DFT results

Crystal & Symmetry & Method & Result \\
\hline
Ba4CaCu2O9C & Amm2, orthorhombic & a learned potential, harmonic, on a structure that the potential relaxed and DFT didn't & lowest zone-center optical phonon frequency (MLIP, imaginary shown as negative) 57 cm-1; highest zone-centre mode wavenumber from an ML force field neglecting LO/TO splitting 1446 cm-1; lowest phonon frequency at cell-doubling wavevectors from a machine-learning potential (negative if imaginary) -14 cm-1; MLIP maximum phonon frequency 1484 cm-1 \\
Al4Ta2C5 & R-3m, rhombohedral & a learned potential, harmonic, on a structure that the potential relaxed and DFT didn't & lowest zone-center optical phonon frequency (MLIP, imaginary shown as negative) 107 cm-1; highest zone-centre mode wavenumber from an ML force field neglecting LO/TO splitting 852 cm-1; lowest phonon frequency at cell-doubling wavevectors from a machine-learning potential (negative if imaginary) 42 cm-1; most negative phonon frequency (MLIP, 0 if no imaginary modes) 0 cm-1; MLIP maximum phonon frequency 900 cm-1; MLIP-predicted mean phonon wavenumber 449 cm-1 \\
MnNiZnO4 & P4322, tetragonal & a learned potential, harmonic, on a structure that the potential relaxed and DFT didn't & lowest zone-center optical phonon frequency (MLIP, imaginary shown as negative) 124 cm-1; highest zone-centre mode wavenumber from an ML force field neglecting LO/TO splitting 714 cm-1; lowest phonon frequency at cell-doubling wavevectors from a machine-learning potential (negative if imaginary) 78 cm-1; most negative phonon frequency (MLIP, 0 if no imaginary modes) 0 cm-1; MLIP maximum phonon frequency 720 cm-1; MLIP-predicted mean phonon wavenumber 388 cm-1 \\
Lu2Ba2O5 & Ima2, orthorhombic & a learned potential, harmonic, on a structure that the potential relaxed and DFT didn't & lowest zone-center optical phonon frequency (MLIP, imaginary shown as negative) 74 cm-1; highest zone-centre mode wavenumber from an ML force field neglecting LO/TO splitting 675 cm-1; lowest phonon frequency at cell-doubling wavevectors from a machine-learning potential (negative if imaginary) 41 cm-1; most negative phonon frequency (MLIP, 0 if no imaginary modes) 0 cm-1; MLIP maximum phonon frequency 677 cm-1; MLIP-predicted mean phonon wavenumber 256 cm-1 \\
VMgO3 & Cmcm, orthorhombic & a learned potential, harmonic, on a structure that the potential relaxed and DFT didn't & lowest zone-center optical phonon frequency (MLIP, imaginary shown as negative) 90 cm-1; highest zone-centre mode wavenumber from an ML force field neglecting LO/TO splitting 1000 cm-1; lowest phonon frequency at cell-doubling wavevectors from a machine-learning potential (negative if imaginary) 56 cm-1; most negative phonon frequency (MLIP, 0 if no imaginary modes) 0 cm-1; MLIP maximum phonon frequency 1073 cm-1; MLIP-predicted mean phonon wavenumber 418 cm-1 \\
elpasolite ScNaK2F6 & - & a learned potential, harmonic, on a structure that the potential relaxed and DFT didn't & lowest zone-center optical phonon frequency (MLIP, imaginary shown as negative) -75 cm-1; highest zone-centre mode wavenumber from an ML force field neglecting LO/TO splitting 552 cm-1; lowest phonon frequency at cell-doubling wavevectors from a machine-learning potential (negative if imaginary) -72 cm-1; most negative phonon frequency (MLIP, 0 if no imaginary modes) -75 cm-1; MLIP maximum phonon frequency 599 cm-1; MLIP frequency of the octahedral tilting mode (imaginary modes shown as negative) -75 cm-1 \\
SrPdIn4 & Cmcm & a learned potential, harmonic, on a structure that the potential relaxed and DFT didn't & lowest zone-center optical phonon frequency (MLIP, imaginary shown as negative) 44 cm-1; highest zone-centre mode wavenumber from an ML force field neglecting LO/TO splitting 186 cm-1; lowest phonon frequency at cell-doubling wavevectors from a machine-learning potential (negative if imaginary) 30 cm-1; most negative phonon frequency (MLIP, 0 if no imaginary modes) 0 cm-1; MLIP maximum phonon frequency 189 cm-1; MLIP-predicted mean phonon wavenumber 104 cm-1 \\
Zn2Zr4O & C2/m, monoclinic & a learned potential, harmonic, on a structure that the potential relaxed and DFT didn't & lowest zone-center optical phonon frequency (MLIP, imaginary shown as negative) 107 cm-1; highest zone-centre mode wavenumber from an ML force field neglecting LO/TO splitting 477 cm-1; lowest phonon frequency at cell-doubling wavevectors from a machine-learning potential (negative if imaginary) 51 cm-1; most negative phonon frequency (MLIP, 0 if no imaginary modes) 0 cm-1; MLIP maximum phonon frequency 477 cm-1; MLIP-predicted mean phonon wavenumber 193 cm-1 \\